According to r2SCAN, Ni4LuB (space group P6/mmm) (remark: not checked against measurements) has a (ρ₀λ)_a, constant mean free path of 22.3 ×10⁻¹⁶ Ω m², a c-axis ρ₀λ figure of merit in the constant-mean-free-path approximation of 8.93 ×10⁻¹⁶ Ω m² and a direction-averaged ρ₀λ product (constant mean free path approximation) of 14.9 ×10⁻¹⁶ Ω m². At the HSE06 level, YB4 (space group P4/mbm) (DFT-r2SCAN optimised crystal structure) shows a (ρ₀λ)_a, constant mean free path of 43.5 ×10⁻¹⁶ Ω m², a c-axis ρ₀λ figure of merit in the constant-mean-free-path approximation of 20.9 ×10⁻¹⁶ Ω m² and a ρ_0λ from the directionally averaged conductivity in the constant-mean-free-path approximation of 32.0 ×10⁻¹⁶ Ω m². According to PBEsol, V2C (space group Pbcn) (r2SCAN structure, axes a < c < b) has a (ρ₀λ)_a, constant mean free path of 15.9 ×10⁻¹⁶ Ω m², a b-axis ρ₀λ figure of merit in the constant-mean-free-path approximation of 24.9 ×10⁻¹⁶ Ω m², a c-axis ρ₀λ figure of merit in the constant-mean-free-path approximation of 16.7 ×10⁻¹⁶ Ω m² and a ρ_0λ from the directionally averaged conductivity in the constant-mean-free-path approximation of 18.4 ×10⁻¹⁶ Ω m². According to PBEsol, B2 ReTi (DFT-r2SCAN optimised crystal structure) has a ρ₀λ product (constant mean free path approximation) of 6.27 ×10⁻¹⁶ Ω m². According to LAK, Lu3Ge4 (space group Cmcm) (r2SCAN-optimized geometry with lattice parameters a < b < c) has a (ρ₀λ)_a, constant mean free path of 22.0 ×10⁻¹⁶ Ω m², a b-axis ρ₀λ figure of merit in the constant-mean-free-path approximation of 35.2 ×10⁻¹⁶ Ω m², a c-axis ρ₀λ figure of merit in the constant-mean-free-path approximation of 25.5 ×10⁻¹⁶ Ω m² and a ρ_0λ from the directionally averaged conductivity in the constant-mean-free-path approximation of 26.5 ×10⁻¹⁶ Ω m². At the r2SCAN with spin–orbit coupling level, PtCuAsS2 (space group Cmc21) (DFT-r2SCAN optimised structure, a_0 < c_0 < b_0) (remark: its Fermi surface is small, so slight doping could change this greatly; it has a gap, or nearly one, in some functional, so may be no metal) shows a (ρ₀λ)_a, constant mean free path of 377 ×10⁻¹⁶ Ω m², a b-axis ρ₀λ figure of merit in the constant-mean-free-path approximation of 622 ×10⁻¹⁶ Ω m², a c-axis ρ₀λ figure of merit in the constant-mean-free-path approximation of 528 ×10⁻¹⁶ Ω m² and a ρ_0λ from the directionally averaged conductivity in the constant-mean-free-path approximation of 488 ×10⁻¹⁶ Ω m². According to LAK, La3Al (space group Pm-3m) (r2SCAN structure) (remark: the lattice has imaginary phonons at 295 K in one or more functionals) has a ρ₀λ product (constant mean free path approximation) of 12.0 ×10⁻¹⁶ Ω m². According to r2SCAN with spin–orbit coupling, Co2YB2 (space group I4/mmm) (DFT-r2SCAN optimised crystal structure) has a (ρ₀λ)_a, constant mean free path of 18.2 ×10⁻¹⁶ Ω m², a c-axis ρ₀λ figure of merit in the constant-mean-free-path approximation of 10.1 ×10⁻¹⁶ Ω m² and a ρ_0λ from the directionally averaged conductivity in the constant-mean-free-path approximation of 14.4 ×10⁻¹⁶ Ω m². At the HSE06 level, Ta (space group Im-3m) (remark: not checked against measurements) shows a ρ₀λ product (constant mean free path approximation) of 4.47 ×10⁻¹⁶ Ω m². According to HSE06, Mg5Tl2 (space group Ibam) (r2SCAN structure, axes c < a < b) has a (ρ₀λ)_a, constant mean free path of 17.1 ×10⁻¹⁶ Ω m², a b-axis ρ₀λ figure of merit in the constant-mean-free-path approximation of 14.8 ×10⁻¹⁶ Ω m², a c-axis ρ₀λ figure of merit in the constant-mean-free-path approximation of 17.3 ×10⁻¹⁶ Ω m² and a ρ_0λ from the directionally averaged conductivity in the constant-mean-free-path approximation of 16.3 ×10⁻¹⁶ Ω m². At the HSE06 level, rock-salt LaSe (space group Fm-3m) (r2SCAN structure) (remark: without dispersion, so weakly bound layers or chains may lie too far apart) shows a ρ₀λ product (constant mean free path approximation) of 12.2 ×10⁻¹⁶ Ω m². According to LAK, LuGe2 (space group Cmcm) (remark: not checked against measurements) has a (ρ₀λ)_a, constant mean free path of 12.1 ×10⁻¹⁶ Ω m², a b-axis ρ₀λ figure of merit in the constant-mean-free-path approximation of 22.7 ×10⁻¹⁶ Ω m², a c-axis ρ₀λ figure of merit in the constant-mean-free-path approximation of 9.59 ×10⁻¹⁶ Ω m² and a direction-averaged ρ₀λ product (constant mean free path approximation) of 13.0 ×10⁻¹⁶ Ω m². At the PBEsol level, MoSi2-type Au2Al (space group I4/mmm) (r2SCAN structure) (remark: the lattice has imaginary phonons at 295 K in one or more functionals) shows a (ρ₀λ)_a, constant mean free path of 10.0 ×10⁻¹⁶ Ω m², a c-axis ρ₀λ figure of merit in the constant-mean-free-path approximation of 14.1 ×10⁻¹⁶ Ω m² and a ρ_0λ from the directionally averaged conductivity in the constant-mean-free-path approximation of 11.1 ×10⁻¹⁶ Ω m². According to LAK, β-ZrSi (remark: not checked against measurements) has a (ρ₀λ)_a, constant mean free path of 26.1 ×10⁻¹⁶ Ω m², a b-axis ρ₀λ figure of merit in the constant-mean-free-path approximation of 23.8 ×10⁻¹⁶ Ω m², a c-axis ρ₀λ figure of merit in the constant-mean-free-path approximation of 20.8 ×10⁻¹⁶ Ω m² and a direction-averaged ρ₀λ product (constant mean free path approximation) of 23.4 ×10⁻¹⁶ Ω m². According to LAK, LaB6 (space group Pm-3m) (DFT-r2SCAN optimised crystal structure) has a ρ₀λ product (constant mean free path approximation) of 16.3 ×10⁻¹⁶ Ω m². At the r2SCAN with spin–orbit coupling level, Pu2C3-type Y2C3 (DFT-r2SCAN optimised crystal structure) shows a ρ₀λ product (constant mean free path approximation) of 55.6 ×10⁻¹⁶ Ω m².